* YTa2O5N [Pc], (010) surface: r2SCAN meta-GGA surface formation energy 1.82 J/m^2
* perovskite strontium germanate: HSE06 hybrid DFT lattice contribution to the thermal conductivity at room temperature, maximum over all directions (Boltzmann transport, HSE06) 8.69 W/mK
* tetragonal ordered Cd₀.₇₅Zn₀.₂₅Te [I4̄2m]: full matrix elements in PBEsol, on HSE06's bands μe from full e–ph matrix elements 1500 cm²/Vs, hole mobility calculated with full matrix elements 140 cm²/Vs
* rhombohedral Al₂B₃ [R3̄m]: DFT-LDA modulus of rigidity 108 GPa, Young modulus 269 GPa
* (010)-oriented monoclinic Cd₃SiAs₃ surface [P2/c]: r²SCAN+rVV10 surface formation energy 0.57 J/m^2
* triclinic Ba₂Te₇O₁₆ [P1]: r2SCAN meta-GGA density 5.15 g/cm3, cohesive energy 4.05 eV atom⁻¹
* rhombohedral LiGeTe₂ [R3̄m]: r²SCAN+rVV10 bulk modulus 41 GPa
* Zn4Se5 [C2]: r²SCAN+rVV10 density 5.24 g/cm3, formation energy with respect to competing phases 51 meV/atom, cohesive energy 2.93 eV atom⁻¹
* spinel magnesium cobaltite, temperature: 300: r2SCAN meta-GGA lattice thermal conductivity along [001] at room temperature obtained by solving the BTE with r2SCAN force constants 64.18 W/mK, r2SCAN isotope effect P = (κ_pure − κ_nat)/κ_nat on the lattice thermal conductivity at room temperature 1.2 %
* tetragonal TaMgLaO₅ [P4/nmm]: r2SCAN meta-GGA enthalpy of formation -3.29 eV atom⁻¹
* cubic Zr₆Y₂N₇ [Fm3̄m]: DFT (PBEsol) net magnetization 0.00 Bohr magnetons per atom
* wurtzite BeS [P63mc]: r²SCAN+rVV10 density 2.37 g/cm3, formation energy with respect to competing phases 8 meV/atom, cohesive energy 4.71 eV atom⁻¹; vs measured: BeS (F-43m): cohesive energy = 824 kJ/mol (heats of formation); BeS (ZnS type, F-43m): density = 2.36 g/cm³